With r2SCAN+U, we obtain for raspite (lead tungstate) [P21/c] a magnetic moment of 0.00 μB per atom.
With r2SCAN+rVV10, we obtain for half-Heusler BiHfIr [F-43m] a magnetic moment of 0.00 μB per atom.